Computed values

GW (G0W0 from r2SCAN) run on MnCr2Se4 (space group C2/m) finished: theoretical bandgap energy = 1.40 eV
r2SCAN+rVV10 run on CaPmCuSe₃ (space group P2₁/m, No. 11) (remark: 4f levels left out) finished: theoretical bandgap energy = 0.66 eV